DFT results

At the HSE06 level, PtMnTe (R3m) shows a theoretical band gap of 0.0 eV. At the r²SCAN level, Bi₂TeO₆ (Cmce) shows an onset of strong absorption (10 per μm) of 3.378 eV, a reflectance at 589 nm of 17.57 %, a refractive index at 589 nm of 2.443, an extinction coefficient at 589 nm of 0.001 and a refractive index at 193 nm of 2.426. According to PBE0-1/3, copper aluminum ditelluride (P4₂/m) has a theoretical smallest direct gap of 3.942 eV. As measured, CuAlTe2 (chalcopyrite, I-42d) has a band gap of 2.06 eV (300 K). At the v2-sregTM level, VPtHfS₆ (P-31m) shows a net magnetic moment of 0.1 μB/atom. According to PBEsol, CdHg4Se2Te3 (C2/m) (at 3 GPa) has a volume of 24 Å³/atom. According to PET-OMat-S (machine-learned potential), Pt5CdSi (P4/mmm) has a bulk modulus of 186 GPa. At the rev-vdW-DF2 level, CuSn2O3 (P4mm) shows a density of 5.938 g/cm³, a mean distance to the nearest neighbour of 2.101 Å, a lattice constant a of 3.846 Å, a lattice constant c of 13.19 Å and a mean distance from the Cu site to its 4 nearest neighbours of 1.957 Å. At the PET-OMAD-S (machine-learned potential) level, GaB4AsSb4 (R3m) shows a formation energy of 0.3 eV/atom.